Calculated properties

Calculations on the L12 triiron aluminide(111) surface with r2SCAN meta-GGA yield a surface energy of 2.20 J m⁻².

With r2SCAN meta-GGA, we obtain for the PaCuSr2O6(011) surface (P21/c, No. 14) a surface energy of 1.11 J m⁻².